{"formula": "La4Ba2Sb3O2", "sg": "I4/mmm, No. 139", "case": "neutral missing oxygen atom (V_O), 33-atom cell, chemical potentials of the pure elements", "xc": "SevenNet-0 (machine-learned potential)", "formation energy [eV]": 6.34}
{"formula": "ReW3SSe7", "sg": "P1, No. 1", "xc": "GFN1-xTB (tight binding)", "remark": "doubtful: it relaxed to a cell whose proportions differ from the given one's by over 8%", "DOS within ~0.4 eV of EF [states/eV per atom]": 0.230}
{"formula": "MnUBa2S5O", "sg": "I4mm, No. 107", "xc": "r2SCAN", "cell volume per atom [A^3/atom]": 23.4}
{"formula": "Ir2SrP2", "sg": "P3_2, No. 145", "case": "platinum-on-iridium substitution (Pt_Ir) (site 2 of 2), 1 in every 18 substituted", "xc": "SevenNet-0 (machine-learned potential)", "substitutional energy [eV]": -0.48}
{"formula": "VZrNb2B3", "sg": "Cm, No. 8", "xc": "PBEsol", "DOS within ~0.4 eV of EF [states/eV per atom]": 0.506, "Voigt–Reuss–Hill shear modulus [GPa]": 98.50, "polycrystalline Young's modulus (Hill) [GPa]": 249.4, "maximum zone-centre vibrational frequency of the computational cell [cm-1]": 675.5, "energy relative to the composition-weighted average of Nb2V2B3 and Nb2Zr2B3 in their C2/m forms [meV per atom]": 45.86, "νH": 0.266}
{"formula": "FeMnB3", "sg": "Cmcm, No. 63", "xc": "PBEsol", "speed of sound (longitudinal, polycrystalline) [km/s]": 9.093, "isotropic aggregate VS [km/s]": 5.279, "Debye temperature ΘD from the average sound velocity [K]": 891.7}
{"formula": "In2ZnSeS3", "sg": "Cm, No. 8", "xc": "PET-OMat-S (machine-learned potential)", "cell volume per atom [A^3/atom]": 25.6}
{"formula": "Ga3Ru2Ca (110)", "sg": "Cmcm, No. 63", "case": "18.1 Å thick film", "xc": "LDA", "DOS within ~0.2 eV of EF [states/eV per atom]": 0.599}
{"formula": "In5Sr", "sg": "Cmmm, No. 65", "xc": "r2SCAN+SOC", "remark": "doubtful: it includes the strain energy of another functional's geometry", "formation energy from the elements [eV atom⁻¹]": -0.27}
{"formula": "GaNb5Sb2", "sg": "C2/c, No. 15", "case": "neutral antimony-on-gallium antisite defect (Sb_Ga), simulation box of 32 atoms", "xc": "r2SCAN", "avg. 1NN radial relaxation around the defect (+ outward, − inward) [Å]": 0.072, "largest displacement magnitude among host-lattice atoms [Å]": 0.086}
{"formula": "CrTa5C6", "sg": "P-1, No. 2", "xc": "HSE06", "DOS within ~0.4 eV of EF [states/eV per atom]": 0.227, "spin polarization near the Fermi level [%]": 3.51, "highest spin moment of any atom [μB]": 2.551}
{"formula": "MoSi2-type AlAu2", "case": "molybdenum-on-aluminum substitution (Mo_Al), 1 in every 9 substituted", "xc": "MACE-MPA-0 (machine-learned potential)", "substitutional energy [eV]": 2.06}
{"formula": "ordered Mg0.4Cd0.6Se0.4Te0.6", "sg": "I-4m2, No. 119", "case": "bismuth-on-magnesium substitution (Bi_Mg), 1 in every 6 substituted", "xc": "r2SCAN+rVV10", "net μ_spin per cell [μB]": 1, "highest spin moment of any atom [μB]": 0.358}
{"formula": "WMg3N3", "sg": "Cmcm, No. 63", "case": "oxygen-on-nitrogen substitution (O_N) (site 1 of 2), with 16.7% oxygen", "xc": "HSE06", "computed widest band gap in the vicinity of the Fermi level [eV]": 0.717, "computed HOMO-LUMO gap [eV]": 0.000}
{"formula": "NiCoGe (100)", "sg": "Pmc2_1, No. 26", "case": "9.4 Å thick film", "xc": "PBEsol", "magnetization M [μB/atom]": 0.19}
{"formula": "AlMo (110)", "sg": "Fd-3m, No. 227", "case": "8.7 Å thick film", "xc": "r2SCAN+D3(BJ)-ATM", "specific surface energy [J/m²]": 2.46}